Simulation summary

rev-vdW-DF2//r2SCAN+rVV10 predicts that the reaction [O]* + Ru(tmm)(CO)3 → [O]Ru(tmm)(CO)2* + CO (Ru(tmm)(CO)3 = tricarbonyl(trimethylenemethane)ruthenium) at a full inhibitor layer of acetic acid (bound by AcOH → C2H3O* + O* + ½ H2; 3.9 per nm²) on clean (110) facet of Mo (supercell area of 1.54 nm²) (remark: not checked against measurements; the top may be a constrained point on the way into the layer) has a transition-state energy (relative to the separated reactants) of 1.16 eV.